DFT results

Within PBE, Li2Ag2Sn2Sb3As (Fmm2) (-1.6% biaxial strain in the (100) plane) is found to have an energy relative to the unstrained structure of 2.944 meV atom⁻¹ and a half-trace of the in-plane stress tensor (compression negative) of -1.105 GPa.

Within PET-OMAD-S (machine-learned potential), Ga2Al2N3As (Pm) (+2% uniaxial strain along [100]) is found to have an energy relative to the unstrained structure of 3.583 meV atom⁻¹ and a uniaxial stress σ (positive in tension) of 4.240 GPa.

Within revPBE, ilmenite NaSbO3 (+2.4% biaxial strain in the (0001) plane, other dimensions held) is found to have an energy relative to the unstrained structure of 12.31 meV atom⁻¹ and a half-trace of the in-plane stress tensor (compression negative) of 5.378 GPa.

Within SevenNet-l3i5 (machine-learned potential), HfZrN (Cmmm) (-2.4% biaxial strain in the (100) plane) is found to have an energy relative to the unstrained structure of 18.25 meV atom⁻¹ and a half-trace of the in-plane stress tensor (compression negative) of -7.779 GPa.

B2 FeAl (-1% biaxial strain in the (110) plane) was studied in MACE-MPA-0 (machine-learned potential), where its energy relative to the unstrained structure equals 2.569 meV atom⁻¹ and its half-trace of the in-plane stress tensor (compression negative) equals -3.666 GPa.

Within LDA, ZrGeO4 (Cmmm) (+3% uniaxial strain along [100], other dimensions held) is found to have an energy relative to the unstrained structure of 12.94 meV atom⁻¹ and a uniaxial stress σ (positive in tension) of 12.28 GPa.

Within MACE-MPA-0 (machine-learned potential), La2FeCoO6 (P-1) (+1.5% uniaxial strain along [100]) is found to have an energy relative to the unstrained structure of 1.316 meV atom⁻¹ and a uniaxial stress σ (positive in tension) of 2.201 GPa.

ZnS (P3m1) (+2.4% biaxial strain in the (0001) plane) was studied in Stillinger-Weber (force field), where its energy relative to the unstrained structure equals 6.617 meV atom⁻¹ and its half-trace of the in-plane stress tensor (compression negative) equals 2.320 GPa.

M'-type DyTaO4 (-1% uniaxial strain along [010]) was studied in CHGNet 0.3.0 (machine-learned potential) (remark: not the ground state), where its energy relative to the unstrained structure equals 0.491 meV atom⁻¹ and its uniaxial stress σ (positive in tension) equals -1.171 GPa.

Within PBE, KMgSb (P4/nmm) (-2% biaxial strain in the (001) plane) is found to have an energy relative to the unstrained structure of 4.350 meV atom⁻¹ and a half-trace of the in-plane stress tensor (compression negative) of -1.095 GPa.

Within CHGNet 0.3.0 (machine-learned potential), La2YLuO6 (P3m1) (+1.5% uniaxial strain along [11-20]) is found to have an energy relative to the unstrained structure of 0.127 meV atom⁻¹ and a uniaxial stress σ (positive in tension) of 0.139 GPa.

GeSiO4 (Cmmm) (+1.12% shear strain between [001] and [100]) was studied in PBE, where its energy relative to the unstrained structure equals 0.717 meV atom⁻¹ and its stress in shear equals 2.300 GPa.

Ca2AuAs (Fm-3m) (-3% biaxial strain in the (110) plane) was studied in PBE, where its energy relative to the unstrained structure equals 15.21 meV atom⁻¹ and its half-trace of the in-plane stress tensor (compression negative) equals -3.587 GPa.

ReSTe (F-43m) (+1.5% shear strain between [001] and [110]) was studied in PET-OMat-S+D3(BJ) (machine-learned potential), where its energy relative to the unstrained structure equals 0.934 meV atom⁻¹ and its stress in shear equals 0.947 GPa.

HfTiV2O8 (Cm) (+2.4% biaxial strain in the (010) plane, other dimensions held) was studied in PET-OMat-S (machine-learned potential), where its energy relative to the unstrained structure equals 15.09 meV atom⁻¹ and its half-trace of the in-plane stress tensor (compression negative) equals 7.566 GPa.

SiGe3C4 (P-43m) (+3% biaxial strain in the (111) plane, other dimensions held) was studied in PBEsol, where its energy relative to the unstrained structure equals 31.09 meV atom⁻¹ and its half-trace of the in-plane stress tensor (compression negative) equals 13.60 GPa.